According to optB86b-vdW on r2SCAN geometries, a K_Ni center in NiSi2 [Fm-3m] (remark: not checked against measurements) has a solution energy (against bulk K and bulk Ni) of 7.64 eV.
According to HSE06, a Br_O center in bixbyite In2O3 [Ia-3] (charge +2, spin 1/2, about C1 symmetry, nucleus: O with 4 In at 2.27 to 2.54 Å and 1 Br at 2.36 Å, with the most spin) has an isotropic ¹⁷O hyperfine coupling a of -66.6 MHz, an axial ¹⁷O hyperfine coupling b (A∥ = a + 2b) of -99.7 MHz, a quadrupole coupling eQVzz/h of ¹⁷O of -10.5 MHz, a field-gradient asymmetry η of 0.05, a net spin on the atom (in its Voronoi cell) of 0.625 electrons and a net s spin on the atom (in its PAW sphere) of 0.013 electrons.
At the optB88-vdW//rev-vdW-DF2 level, the reaction AlH2(dmap)* → AlH(dmap)* + H* on Al/Cu-terminated θ-CuAl2(101) (dmap: 1-dimethylamino-2-propoxide) (remark: this method puts whole depositions too far uphill; a bond is so stretched that an adsorbate may be little more than its pieces) shows a reaction energy (each species adsorbed separately) of -0.35 eV.
At the PBEsol ΔSCF on r2SCAN+rVV10 geometries level, a surface Ru atom (bonded to 6 Al and 4 Ru, and to 2 C of the adsorbate; 0.2 Å above the adsorbate-free surface's top heavy atom) beside intact adsorbed NiCp2 on clean RuAl(110) (at a coverage of 1.00/nm²) (remark: its lab check passed, but had no case like this; partly dissociated, with a bond stretched by over 18%) shows a core-level Ru 3d5/2 binding-energy shift (relative to the substrate's own line) of 0.31 eV.
At the HSE06 level, Mn_Ga-V_N in wurtzite GaN (charge +3, spin 2, about Cs symmetry, nucleus: Ga with 4 N at 1.92 to 1.95 Å, 3.26 Å from the atom with the most spin, mean of 2 alike) (remark: the isotropic part lacks core polarization) shows an isotropic ⁶⁹Ga hyperfine coupling a of 17.9 MHz and an axial ⁶⁹Ga hyperfine coupling b (A∥ = a + 2b) of 1.36 MHz.
At the DD-PBE0 on HSE06 geometries level, La_Zr-Ti_Hf in HfZrO4 [Pc] (polar orthorhombic phase, Hf and Zr in alternate (001) planes, charge 0, spin 1/2, about C1 symmetry, nucleus: La with 8 O at 2.31 to 2.82 Å, part of the defect, 4.44 Å from the atom with the most spin) (remark: a lower, rearranged state exists) shows a net spin on the atom (in its Voronoi cell) of 0.018 electrons.
According to r²SCAN, interstitial Rh in amorphous Al2SiO5 (net charge +1, mean of the cells) (remark: a learned potential made the glass) has a Bader charge of Rh (at the transition state of migration) of 0.56 e, a net spin moment (at the transition state of migration) of 1 μB, a distance from Rh to its nearest atom (at the transition state of migration) of 2.10 Å and a strain energy of the glass (at the transition state of migration) of 0.86 eV.
At the rev-vdW-DF2 level, the band of the symmetric C-H stretch of CH3 bonded to O (the higher in wavenumber of 2 such; one mode per cell) at the reacting site after the step O-H* + O-Hf(OMe)3* → (O)2Hf(OMe)2* + MeOH (earlier: Hf(OMe)4 monomer binds at O-H and loses OMe as MeOH) on amorphous SiO2 with 4.1 OH per nm² (1.5 nm² cell) (remark: one small patch, and a learned potential made the glass; the product may have lower forms) shows a mean length of the stretching bonds of 1.103 Å.